gas-phase protolysis NbCp(CO)4 + CH3OH → Nb(CH3O)(CO)4 + CpH by ωB97X-D3(BJ) => length of the reacting Nb–C bond in the first reactant 2.38 Å, Nb–C Mayer bond order in the first reactant (reacting bond) 1.92, atomic charge of Nb in the first reactant from Hirshfeld population analysis 0.33 e, H–O bond length (reacting bond, second reactant) 0.96 Å, Mayer bond order of the reacting H-O bond in the second reactant 0.98